{"compound": "tetragonal Na₂RaSnS₄", "space_group": "I-42m", "method": "r2SCAN+rVV10", "Sn–S nearest-neighbor distance [Å]": 2.40, "Na–S nearest-neighbor distance [Å]": 2.72, "Ra–S nearest-neighbor distance [Å]": 3.40}
{"compound": "monoclinic Y₄CoAt₅", "space_group": "C2/m", "method": "r2SCAN+rVV10", "enthalpy of formation [eV/atom]": -0.99}
{"compound": "rhombohedral Rb₂LiGa₃F₁₂", "space_group": "R-3m", "method": "r2SCAN", "Ga–F nearest-neighbor distance [Å]": 1.82, "Li–F nearest-neighbor distance [Å]": 2.01, "Rb–F nearest-neighbor distance [Å]": 2.97}
{"compound": "monoclinic C₅H₄CoNO₃P", "space_group": "P2₁/c", "method": "r2SCAN+rVV10", "Co NQCC (absolute value) [MHz]": 75.3, "position of the highest-frequency peak in the cobalt NQR spectrum [MHz]": 15.5, "Vzz(P) [×10²¹ V/m²]": 0.44, "electric field gradient asymmetry η at the phosphorus nucleus": 0.65}
{"compound": "monoclinic vanadium trifluoride oxide", "space_group": "P2₁/c", "method": "r2SCAN+rVV10", "CB effective mass mn* within the layers [m0]": 39, "DOS effective mass md* of the conduction band [m0]": 25, "electron effective density of states (Nc) at 300 K [per cm³]": 3.1e+21, "spacing of the two lowest CBs [eV]": 0.00, "hole mass [m0]": 18, "hole effective mass parallel to the layers [m0]": 18}
{"compound": "tetragonal Y₃Ga₁₂Al", "space_group": "P4/mmm", "method": "r2SCAN", "interband ε2 at 0.5 eV": 123, "interband ε2 at 0.75 eV": 78, "interband ε2 at 1 eV": 90, "interband ε2 at 1.25 eV": 72, "interband ε2 at 1.5 eV": 52, "interband ε2 at 2 eV": 30}
{"compound": "tetragonal BaMg₄Zn₉", "space_group": "I4/mcm", "method": "r2SCAN", "bare plasma frequency ωpl [eV]": 2.84, "√⟨v_F²⟩ [×10⁵ m/s]": 5.32, "product of electrical resistivity ρ and carrier mean free path λ [×10⁻¹⁶ Ω m²]": 35.3, "minimum plasma energy ħω_p [eV]": 2.71, "Drude plasma energy (maximum over directions) [eV]": 3.09, "resistivity–mean free path product along the best axis [×10⁻¹⁶ Ω m²]": 31.3}
{"compound": "monoclinic Cs₂K₂Au₂O", "space_group": "C2/m", "method": "HSE06", "computed minimum direct energy gap [eV]": 2.12, "computed band gap with SOC [eV]": 1.71, "computed lowest direct bandgap including spin-orbit interaction [eV]": 2.06}